| compound | symmetry | case | method | remark | result |
|---|---|---|---|---|---|
| ZnSiSe3 | Cm | bands: hse06, direction: fastest, kelvin: 300, field: 100, length: 50 | ensemble Monte Carlo (on r2SCAN's valleys corrected by HSE06) | with couplings borrowed from higher states | drift velocity of electrons in an electric field of 100 kV/cm 1.39 10⁷ cm/s; mean electron energy ⟨E⟩ (F = 100 kV/cm) 0.107 eV; electron ⟨v⟩ over the first 50 nm travelled at F = 100 kV/cm 1.36 10⁷ cm/s; electron mobility parallel to the electric field (Monte Carlo) 240 cm² V⁻¹ s⁻¹ |
| LiBeP | R3m | - | ensemble Monte Carlo (on r2SCAN's valleys corrected by HSE06) | - | drift velocity of electrons in an electric field of 100 kV/cm 1.24 10⁷ cm/s |
| orthorhombic Cs$_{2}$BeGeTe$_{4}$ | Fddd | bands: hse06, direction: fastest, kelvin: 300, field: 100, length: 50 | ensemble Monte Carlo (on r2SCAN's valleys corrected by HSE06) | - | drift velocity of electrons in an electric field of 100 kV/cm 0.08 10⁷ cm/s; mean electron energy ⟨E⟩ (F = 100 kV/cm) 0.041 eV; electron ⟨v⟩ over the first 50 nm travelled at F = 100 kV/cm 0.07 10⁷ cm/s; electron mobility parallel to the electric field (Monte Carlo) 8 cm² V⁻¹ s⁻¹ |
| LiYCd2Te4 | P3m1 | bands: hse06, direction: fastest, kelvin: 300, field: 100, length: 50, deformation: 0.5 | ensemble Monte Carlo (on r2SCAN's valleys corrected by HSE06, with an input set by hand) | with an input chosen by hand | drift velocity of electrons in an electric field of 100 kV/cm 0.63 10⁷ cm/s; mean electron energy ⟨E⟩ (F = 100 kV/cm) 0.129 eV; electron ⟨v⟩ over the first 50 nm travelled at F = 100 kV/cm 0.58 10⁷ cm/s; electron mobility parallel to the electric field (Monte Carlo) 65 cm² V⁻¹ s⁻¹ |
| rhombohedral HgAsP | R3m | - | ensemble Monte Carlo (on r2SCAN's valleys corrected by HSE06) | with imaginary phonons left out, with couplings borrowed from higher states | drift velocity of electrons in an electric field of 100 kV/cm 0.56 10⁷ cm/s |
| hexagonal CaIn$_{2}$P$_{2}$ | P6$_{3}$/mmc | - | ensemble Monte Carlo (on r2SCAN's valleys corrected by HSE06) | - | drift velocity of electrons in an electric field of 100 kV/cm 0.90 10⁷ cm/s |